Computed values

* the reaction N2H4* → NH2NH* + H* on Mo(110) precovered with 2.3 (Cp) per nm², 1.75 nm² cell: harmonic transition-state theory on rev-vdW-DF2 (remark: this method missed its lab check on clean surfaces' barriers; the barrier may be too high, as the path starts above the reactants' lowest state) lg(k_fwd/s⁻¹) at 200 °C 8.2, lg(k_fwd/s⁻¹) at 300 °C 9.0, lg(k_fwd/s⁻¹) at 400 °C 9.5, 300 °C reverse rate constant per site at unit coverages, log10(k/s⁻¹) -4.3
* reaction Ru(chd)(CO)3* → Ru(CO)3* + chd* on Ru(0001) precovered with 5.0 O per nm², 1.59 nm² cell, chd: 1,3-cyclohexadiene: harmonic transition-state theory on RPBE//rev-vdW-DF2 (remark: the path may rise further; only an estimate, as no saddle converged; may be too fast, as any rise to the separated fragments isn't counted) lg(k_fwd/s⁻¹) at 200 °C -8.7, lg(k_fwd/s⁻¹) at 300 °C -4.5, lg(k_fwd/s⁻¹) at 400 °C -1.6
* surface reaction SiH₂F₂* → SiHF₂* + H* on the Si-terminated MnP-type RhSi(011) surface (axes b < a < c): harmonic transition-state theory on RPBE//rev-vdW-DF2 (remark: the barrier may be too low, as DFT didn't follow the whole path) lg(k_fwd/s⁻¹) at 200 °C 12.8, lg(k_fwd/s⁻¹) at 300 °C 12.8, lg(k_fwd/s⁻¹) at 400 °C 12.9, 300 °C reverse rate constant per site at unit coverages, log10(k/s⁻¹) 5.6, log10 of the reactive sticking coefficient at 300 °C -4.1
* dissociation of adsorbed cyclo[CH(SiH)CHCHCHCH] into adsorbed Cp and adsorbed SiH on Si-terminated C54-TiSi₂(111): harmonic transition-state theory on r²SCAN+rVV10//rev-vdW-DF2 (remark: the same calculation in rev-vdW-DF2 missed its lab check on barriers) lg(k_fwd/s⁻¹) at 200 °C 5.8, lg(k_fwd/s⁻¹) at 300 °C 7.0, lg(k_fwd/s⁻¹) at 400 °C 7.8
* CH₂CCHC* → CHCCHC* + H* on Al/Ir-terminated IrAl(110): harmonic transition-state theory on RPBE//rev-vdW-DF2 lg(k_fwd/s⁻¹) at 200 °C 7.7, lg(k_fwd/s⁻¹) at 300 °C 8.8, lg(k_fwd/s⁻¹) at 400 °C 9.5, 300 °C reverse rate constant per site at unit coverages, log10(k/s⁻¹) 5.4
* splitting of AlH(CH₃)₂* into AlH(CH₃)* and CH₃* on the aluminum-terminated (001) face of theta-CuAl₂ after preadsorption of 21.9 copper atoms per square nanometer, slab cell with a surface area of 1.46 nm²: harmonic transition-state theory on r²SCAN+rVV10//rev-vdW-DF2 (remark: the same calculation in rev-vdW-DF2 missed its lab check on clean surfaces' barriers; the surface itself rearranges; the layer rearranges into a lower form than its reference; it may split as it lands; the layer has a lower arrangement that the search missed; counts from the reactant's rearranged layer; the top may be too high, as its layer is in a higher form than the reactant's; the layer is metastable) lg(k_fwd/s⁻¹) at 200 °C 10.4, lg(k_fwd/s⁻¹) at 300 °C 11.0, lg(k_fwd/s⁻¹) at 400 °C 11.4
* the reaction RhCl(CO)2* + B* → Rh(CO)2* + BCl* on Rh(111) precovered with 23.8 B per nm², 1.01 nm² cell: harmonic transition-state theory on rev-vdW-DF2 (remark: this method missed its lab check on clean surfaces' barriers; the surface itself rearranges; an adsorbed state may be short-lived; it may split as it lands; the layer has a lower arrangement that the search missed; the barrier may be too high, as the path starts above the reactants' lowest state; the layer rearranges into a lower form than its reference; may be too fast, as any rise to the separated fragments isn't counted) log10 k_fwd (s⁻¹ per site, unit coverages) at 200 °C -7.6, log10 k_fwd (s⁻¹ per site, unit coverages) at 300 °C -4.0, log10 k_fwd (s⁻¹ per site, unit coverages) at 400 °C -1.5
* SiHOC(CH₃)(CHC(CH₃)(O))* → SiOC(CH₃)(CHC(CH₃)(O))* + H* on Si-terminated CoSi₂(111): harmonic transition-state theory on RPBE//rev-vdW-DF2 lg(k_fwd/s⁻¹) at 200 °C 2.3, lg(k_fwd/s⁻¹) at 300 °C 4.3, lg(k_fwd/s⁻¹) at 400 °C 5.6, 300 °C reverse rate constant per site at unit coverages, log10(k/s⁻¹) -1.6
* NH₂NH(ads) → NH₂(ads) + NH(ads) on mixed-terminated (Hf/N) HfN(100): harmonic transition-state theory on rev-vdW-DF2 (remark: this method missed its lab check on barriers; the program warned about an electronic state) lg(k_fwd/s⁻¹) at 200 °C 7.0, lg(k_fwd/s⁻¹) at 300 °C 8.2, lg(k_fwd/s⁻¹) at 400 °C 9.0, 300 °C reverse rate constant per site at unit coverages, log10(k/s⁻¹) -4.6
* the reaction HI* + O* → OH* + I* on Al-terminated γ-TiAl(110): harmonic transition-state theory on rev-vdW-DF2 (remark: this method missed its lab check on barriers) log10 k_fwd (s⁻¹ per site, unit coverages) at 200 °C 11.1, log10 k_fwd (s⁻¹ per site, unit coverages) at 300 °C 11.2, log10 k_fwd (s⁻¹ per site, unit coverages) at 400 °C 11.3
* cleavage of hydrogen from surface-bound HCN, with CN and H both staying adsorbed, on RuAl(100) terminated by aluminum: harmonic transition-state theory on rev-vdW-DF2 (remark: this method missed its lab check on barriers; the saddle has no imaginary mode on a rigid slab) lg(k_fwd/s⁻¹) at 200 °C 3.9, lg(k_fwd/s⁻¹) at 300 °C 5.6, lg(k_fwd/s⁻¹) at 400 °C 6.9, 300 °C reverse rate constant per site at unit coverages, log10(k/s⁻¹) 4.1, log10 of the reactive sticking coefficient at 300 °C 0.0
* cleavage of hydrogen from surface-bound CH₂NH, with CH₂N and H both staying adsorbed, on TaSi₂(10-12) terminated by silicon: harmonic transition-state theory on optB88-vdW//rev-vdW-DF2 (remark: the same calculation in rev-vdW-DF2 missed its lab check on barriers; the surface itself rearranges) lg(k_fwd/s⁻¹) at 200 °C 4.9, lg(k_fwd/s⁻¹) at 300 °C 6.4, lg(k_fwd/s⁻¹) at 400 °C 7.4, 300 °C reverse rate constant per site at unit coverages, log10(k/s⁻¹) 3.2, log10 of the reactive sticking coefficient at 300 °C 0.0
* the reaction NH* + O* → OH* + N* on Al/Ni-terminated NiAl(110): harmonic transition-state theory on RPBE//rev-vdW-DF2 log10 k_fwd (s⁻¹ per site, unit coverages) at 200 °C -2.8, log10 k_fwd (s⁻¹ per site, unit coverages) at 300 °C 0.0, log10 k_fwd (s⁻¹ per site, unit coverages) at 400 °C 1.9, 300 °C reverse rate constant per site at unit coverages, log10(k/s⁻¹) 6.2
* reaction SiCl* + H* → HCl* + Si* on Si-terminated tetragonal MoSi2(112) precovered with 7.3 Si per nm², slab cell with a surface area of 1.24 nm²: harmonic transition-state theory on optB88-vdW//rev-vdW-DF2 (remark: the same calculation in rev-vdW-DF2 missed its lab check on clean surfaces' barriers; the surface itself rearranges; the layer rearranges into a lower form than its reference; the barrier may be too high, as the path starts above the reactants' lowest state; the search may have missed a lower arrangement of the layer) log10 k_fwd (s⁻¹ per site, unit coverages) at 200 °C -7.0, log10 k_fwd (s⁻¹ per site, unit coverages) at 300 °C -3.4, log10 k_fwd (s⁻¹ per site, unit coverages) at 400 °C -0.8, 300 °C reverse rate constant per site at unit coverages, log10(k/s⁻¹) 8.9
* loss of one Cl atom from adsorbed BCl₃ to the Ir(111) surface, leaving BCl₂* and Cl*: harmonic transition-state theory on r²SCAN+rVV10//rev-vdW-DF2 (remark: the same calculation in rev-vdW-DF2 missed its lab check on barriers) lg(k_fwd/s⁻¹) at 200 °C 12.1, lg(k_fwd/s⁻¹) at 300 °C 12.2, lg(k_fwd/s⁻¹) at 400 °C 12.4, 300 °C reverse rate constant per site at unit coverages, log10(k/s⁻¹) 6.3, log10 of the reactive sticking coefficient at 300 °C 0.0
* dissociation of Al(acac)Cl* into Al(acac)* and Cl* on Al/Sc-terminated Al₃Sc(111), acac: acetylacetonate: harmonic transition-state theory on optB88-vdW//rev-vdW-DF2 (remark: the same calculation in rev-vdW-DF2 missed its lab check on barriers; an earlier saddle may be higher) lg(k_fwd/s⁻¹) at 200 °C 9.5, lg(k_fwd/s⁻¹) at 300 °C 10.1, lg(k_fwd/s⁻¹) at 400 °C 10.6, 300 °C reverse rate constant per site at unit coverages, log10(k/s⁻¹) 11.0
* Pt(CH₂)_ads → Pt_ads + CH₂_ads on platinum (111): harmonic transition-state theory on rev-vdW-DF2 (remark: this method missed its lab check on barriers) lg(k_fwd/s⁻¹) at 200 °C 5.1, lg(k_fwd/s⁻¹) at 300 °C 6.5, lg(k_fwd/s⁻¹) at 400 °C 7.4, 300 °C reverse rate constant per site at unit coverages, log10(k/s⁻¹) 9.1
* dissociation of Ta(CH₃O)₃(NH₃)* into Ta(CH₃O)₃(NH₂)* and H* on N-terminated ε-TaN(10-11): harmonic transition-state theory on optB88-vdW//rev-vdW-DF2 (remark: the same calculation in rev-vdW-DF2 missed its lab check on barriers) lg(k_fwd/s⁻¹) at 200 °C 11.0, lg(k_fwd/s⁻¹) at 300 °C 11.6, lg(k_fwd/s⁻¹) at 400 °C 12.0, 300 °C reverse rate constant per site at unit coverages, log10(k/s⁻¹) -4.9
* Ir(CH₂CHCH₂)(CH₂CCH₂)(ads) → Ir(CH₂CHCH₂)(ads) + CH₂CCH₂(ads) on IrSi(011) with Si termination, axes b < a < c: harmonic transition-state theory on r²SCAN+rVV10//rev-vdW-DF2 (remark: the same calculation in rev-vdW-DF2 missed its lab check on barriers) lg(k_fwd/s⁻¹) at 200 °C 4.1, lg(k_fwd/s⁻¹) at 300 °C 5.7, lg(k_fwd/s⁻¹) at 400 °C 6.8, 300 °C reverse rate constant per site at unit coverages, log10(k/s⁻¹) 7.2
* cleavage of hydrogen from surface-bound CH₂NH₂, with CH₂NH and H both staying adsorbed, on Mo₃Si(110) terminated by silicon: harmonic transition-state theory on optB88-vdW//rev-vdW-DF2 (remark: the same calculation in rev-vdW-DF2 missed its lab check on barriers) lg(k_fwd/s⁻¹) at 200 °C 0.7, lg(k_fwd/s⁻¹) at 300 °C 2.9, lg(k_fwd/s⁻¹) at 400 °C 4.4, 300 °C reverse rate constant per site at unit coverages, log10(k/s⁻¹) 6.0
* the reaction SiBr4* → SiBr3* + Br* on Si-terminated HfSi(210) (axes b < c < a): harmonic transition-state theory on rev-vdW-DF2 (remark: this method missed its lab check on barriers) lg(k_fwd/s⁻¹) at 200 °C 11.7, lg(k_fwd/s⁻¹) at 300 °C 11.9, lg(k_fwd/s⁻¹) at 400 °C 12.0, 300 °C reverse rate constant per site at unit coverages, log10(k/s⁻¹) -10.0, log10 of the reactive sticking coefficient at 300 °C 0.0
* loss of one H atom from adsorbed CH₃CH(CH₃)OH to the W(110) surface, leaving CH₃CH(CH₃)O* and H*: harmonic transition-state theory on optB88-vdW//rev-vdW-DF2 (remark: the same calculation in rev-vdW-DF2 missed its lab check on barriers) lg(k_fwd/s⁻¹) at 200 °C 10.7, lg(k_fwd/s⁻¹) at 300 °C 11.1, lg(k_fwd/s⁻¹) at 400 °C 11.3, 300 °C reverse rate constant per site at unit coverages, log10(k/s⁻¹) -2.5, log10 of the reactive sticking coefficient at 300 °C 0.0
* the reaction CH3C(CH2)(CH3)N* → CH3C(CH2)CH3* + N* on Si-terminated tetragonal WSi2(112): harmonic transition-state theory on optB88-vdW//rev-vdW-DF2 (remark: the same calculation in rev-vdW-DF2 missed its lab check on barriers) lg(k_fwd/s⁻¹) at 200 °C 7.7, lg(k_fwd/s⁻¹) at 300 °C 8.8, lg(k_fwd/s⁻¹) at 400 °C 9.6, 300 °C reverse rate constant per site at unit coverages, log10(k/s⁻¹) 8.6
* elementary step SiH₂N(CH₃)₂* → SiHN(CH₃)₂* + H* on the Si-terminated (011) surface of PtSi (axes b < a < c): harmonic transition-state theory on optB88-vdW//rev-vdW-DF2 (remark: the same calculation in rev-vdW-DF2 missed its lab check on barriers) lg(k_fwd/s⁻¹) at 200 °C 3.0, lg(k_fwd/s⁻¹) at 300 °C 4.8, lg(k_fwd/s⁻¹) at 400 °C 6.0, 300 °C reverse rate constant per site at unit coverages, log10(k/s⁻¹) 2.5